First-principles data

We ran HSE06+SOC on n-type conduction in Ca$_2$Ba$_3$Si$_2$N$_6$ [C2/c, monoclinic] and found that its S (900 K, doping 1e+21 cm⁻³) is -68 μV K⁻¹. We ran hybrid DFT (HSE06) on electrons in La5B4N9 [Pbcm] and found that its S (900 K, doping 1e+18 cm⁻³) is -695 μV K⁻¹, its S (900 K, doping 1e+19 cm⁻³) is -496 μV K⁻¹, its S (900 K, doping 1e+20 cm⁻³) is -300 μV K⁻¹ and its S (900 K, doping 1e+21 cm⁻³) is -114 μV K⁻¹. We ran HSE06+SOC on hole carriers in NiCa$_4$O$_6$ [R-3c, rhombohedral] (remark: The holes are so heavy that they may hop rather than move in bands, which the calculation assumes) and found that its S (900 K, doping 1e+18 cm⁻³) is 872 μV K⁻¹, its S (900 K, doping 1e+19 cm⁻³) is 673 μV K⁻¹, its S (900 K, doping 1e+20 cm⁻³) is 475 μV K⁻¹ and its S (900 K, doping 1e+21 cm⁻³) is 277 μV K⁻¹. We ran r²SCAN+SOC on n-type conduction in tungsten digermanide [Pnma, orthorhombic] (remark: The undoped crystal's own electrons and holes change the coefficient by 10 μV/K or more up to 10²⁰ per cm³ at 300 K, up to 10²¹ at 600 K and up to 10²¹ at 900 K, and the second set's often at heavier doping and lower temperature too. Those values, of which some even have their sign reversed, hang on the overlap, and on giving electrons and holes the same relaxation time. HSE06 gives these bands no gap) and found that its S (900 K, doping 1e+18 cm⁻³) is 5 μV K⁻¹. We ran HSE06+SOC on hole carriers in zinc monosulfide [P3m1, trigonal] and found that its S (900 K, doping 1e+18 cm⁻³) is 722 μV K⁻¹, its S (900 K, doping 1e+19 cm⁻³) is 524 μV K⁻¹, its S (900 K, doping 1e+20 cm⁻³) is 329 μV K⁻¹ and its S (900 K, doping 1e+21 cm⁻³) is 151 μV K⁻¹. When holes in Bi4SnTe7 [P-3m1] is calculated with HSE06+SOC, the S (900 K, doping 1e+18 cm⁻³) is -19 μV K⁻¹, the S (900 K, doping 1e+19 cm⁻³) is -6 μV K⁻¹ and the S (900 K, doping 1e+20 cm⁻³) is 91 μV K⁻¹. When holes in Cd2SnSiAs4 [I-42m] is calculated with HSE06+SOC, the S (900 K, doping 1e+18 cm⁻³) is -86 μV K⁻¹, the S (900 K, doping 1e+19 cm⁻³) is 39 μV K⁻¹, the S (900 K, doping 1e+20 cm⁻³) is 260 μV K⁻¹ and the S (900 K, doping 1e+21 cm⁻³) is 126 μV K⁻¹. We ran HSE06+SOC on holes in CaB2O4 [Pbcn] and found that its S (900 K, doping 1e+18 cm⁻³) is 825 μV K⁻¹, its S (900 K, doping 1e+19 cm⁻³) is 626 μV K⁻¹, its S (900 K, doping 1e+20 cm⁻³) is 428 μV K⁻¹ and its S (900 K, doping 1e+21 cm⁻³) is 236 μV K⁻¹. When holes in C16H24AgKN4O12 [I4/m] is calculated with HSE06+SOC (remark: The holes are so heavy that they may hop rather than move in bands, which the calculation assumes), the S (900 K, doping 1e+18 cm⁻³) is 800 μV K⁻¹, the S (900 K, doping 1e+19 cm⁻³) is 602 μV K⁻¹, the S (900 K, doping 1e+20 cm⁻³) is 404 μV K⁻¹ and the S (900 K, doping 1e+21 cm⁻³) is 213 μV K⁻¹. We ran HSE06+SOC on hole carriers in K$_2$Zn(H$_2$P$_2$O$_7$)$_2$·2H$_2$O [P-1, triclinic] (remark: The holes are so heavy that they may hop rather than move in bands, which the calculation assumes) and found that its S (900 K, doping 1e+18 cm⁻³) is 836 μV K⁻¹, its S (900 K, doping 1e+19 cm⁻³) is 638 μV K⁻¹, its S (900 K, doping 1e+20 cm⁻³) is 440 μV K⁻¹ and its S (900 K, doping 1e+21 cm⁻³) is 241 μV K⁻¹. When holes in BaCuSb [P63/mmc] is calculated with r²SCAN+SOC (remark: The undoped crystal's own electrons and holes change the coefficient by 10 μV/K or more up to 10²⁰ per cm³ at 300 K, up to 10²⁰ at 600 K and up to 10²⁰ at 900 K, and the second set's often at heavier doping and lower temperature too. Those values, of which some even have their sign reversed, hang on the overlap, and on giving electrons and holes the same relaxation time. r2SCAN can close a real gap. HSE06 gives these bands no gap), the S (900 K, doping 1e+18 cm⁻³) is 3 μV K⁻¹. When hole carriers in cubic ferrous disulfide is calculated with HSE06+SOC, the S (900 K, doping 1e+18 cm⁻³) is 944 μV K⁻¹, the S (900 K, doping 1e+19 cm⁻³) is 746 μV K⁻¹, the S (900 K, doping 1e+20 cm⁻³) is 548 μV K⁻¹ and the S (900 K, doping 1e+21 cm⁻³) is 350 μV K⁻¹.